Calculated properties

The vacancy-silicon pair (V_Ga–Si_Ga) in wurtzite GaN (charge +1, spin 3/2, about C1 symmetry, nucleus: Ga with 4 N at 1.92 to 1.98 Å, 5.16 Å from the atom with the most spin) was studied in r²SCAN on HSE06 geometries (remark: a state with opposed spins is lower; the ground state is unsure; the isotropic part lacks core polarization; in a test radical the isotropic part was over 25% off the all-electron value), where its ⁶⁹Ga isotropic hyperfine coupling equals -38.7 MHz and its dipolar hyperfine coupling T(⁶⁹Ga) (A∥ = A_iso + 2T) equals -0.39 MHz.
Nitrogen incorporated on the oxygen sublattice in monoclinic Ga₂O₃ (charge 0, spin 1/2, on the O site with 3 Ga at a mean 1.87 Å, about Cs symmetry, nucleus: Ga with 4 O at 1.83 to 1.86 Å, 3.39 Å from the atom with the most spin, mean of 2 alike) was studied in r²SCAN on HSE06 geometries (remark: the isotropic part lacks core polarization; in a test radical the isotropic part was over 25% off the all-electron value), where its ⁶⁹Ga isotropic hyperfine coupling equals -7.79 MHz and its dipolar hyperfine coupling T(⁶⁹Ga) (A∥ = A_iso + 2T) equals 0.43 MHz.
O on As's site next to a vacancy of Ga in zinc-blende GaAs (F-43m) (charge -1, spin 1/2, about Cs symmetry, nucleus: Ga with 4 As at 2.43 to 2.48 Å, 2.43 Å from the atom with the most spin, mean of 2 alike) was studied in r²SCAN on HSE06 geometries (remark: rough, as it's sensitive to the k-mesh; the isotropic part lacks core polarization; in a test radical the isotropic part was over 25% off the all-electron value), where its ⁶⁹Ga isotropic hyperfine coupling equals -24.9 MHz and its dipolar hyperfine coupling T(⁶⁹Ga) (A∥ = A_iso + 2T) equals 1.91 MHz.
Within PBEsol on HSE06 geometries, the oxygen-hydrogen pair (Oᵢ–Hᵢ) in Ga1 In1 O4 Zn1 (P2/m) (Ga and Zn ordered in rows, charge 0, spin 1/2, about C1 symmetry, nucleus: Ga with 4 O at 1.82 to 1.86 Å, 1.82 Å from the atom with the most spin) (remark: this charge is never the stable one; the isotropic part lacks core polarization) is found to have a ⁶⁹Ga isotropic hyperfine coupling of -50.3 MHz and a dipolar hyperfine coupling T(⁶⁹Ga) (A∥ = A_iso + 2T) of 2.83 MHz.
Within r²SCAN on HSE06 geometries, a vacancy of Ga in zinc-blende GaP (F-43m) (charge -1, spin 1, about C3v symmetry, nucleus: Ga with 4 P at 2.36 to 2.37 Å, 4.58 Å from the atom with the most spin, mean of 6 alike) (remark: the isotropic part lacks core polarization; in a test radical the isotropic part was over 25% off the all-electron value) is found to have a ⁶⁹Ga isotropic hyperfine coupling of -4.83 MHz and a dipolar hyperfine coupling T(⁶⁹Ga) (A∥ = A_iso + 2T) of -0.18 MHz.